DFT results

an O vacancy near the interface of ZrO2/SiO2 on Si(001), 2.3 Å into the amorphous SiO2 from interface 3, the second interface of SiO2 with ZrO2, at a site bonded to 2 Si
functional: HSE06 hybrid DFT
remark: one site in one model; one charge is only metastable; not converged with the cell's size; this method missed its lab check; includes rebonding
mass-weighted displacement ΔQ between the charge states (+1/0): 23.1 amu^½ Å

hexagonal La2O3 (space group P-3m1), C on La's site, net spin 3 μB at charge +4 and 2 μB at charge +3, in a metastable form at charge +3
functional: HISS
remark: it has rearranged away from the named sites; the same atoms are lower as another defect; the spin is unsure
mass-weighted displacement ΔQ between the charge states (+4/+3): 3.78 amu^½ Å
largest displacement of an atom between the charge states (+4/+3): 0.21 Å

wurtzite AlN (space group P63mc), Os on Al's site, net spin 1 μB at charge 0 and 2 μB at charge -1
functional: HISS
mass-weighted displacement ΔQ between the charge states (0/-1): 1.25 amu^½ Å
largest displacement of an atom between the charge states (0/-1): 0.12 Å

wurtzite GaN (space group P63mc), Mg on Ga's site next to a vacancy of Ga, net spin 2 μB at charge 0 and 3 μB at charge -1, in a metastable form at charge 0
functional: HISS
remark: may be a broken-symmetry spin state; the spin is unsure
mass-weighted displacement ΔQ between the charge states (0/-1): 1.92 amu^½ Å
largest displacement of an atom between the charge states (0/-1): 0.16 Å